First-principles data

amorphous InGaZnO4, O atom (bonded to 1 In and 2 Ga; 3.04 Å from the defect) at interstitial H (charge -1; as H on metal; nearest metals Ga at 1.9 Å, In at 1.9 Å, Ga at 3.2 Å, Ga at 3.2 Å and Ga at 3.4 Å)
functional: DFT (r2SCAN)
remark: such values missed their lab check; a learned potential made the glass; usually not the lowest form at this charge; includes a lasting rearrangement of the glass; the sign means little, as η is near 1
electric quadrupole coupling constant C_Q of the O-17 nucleus: -3.41 MHz
quadrupolar asymmetry parameter η_Q: 0.98